{"compound": "W(110) (clean surface)", "system": "WCl5 adsorbed, supercell area of 1.13 nm²", "method": "r2SCAN+rVV10", "remark": "a lower, reacted state exists", "minimum distance between tungsten atoms of the molecule and surface tungsten atoms [Å]": 2.71, "shortest adsorbate–surface Cl–W distance (Cl of the adsorbate, W of the surface) [Å]": 2.43, "Δd_max(W–Cl)/d0 upon adsorption [%]": 15, "Q_Bader(adsorbate) [e]": -1.65}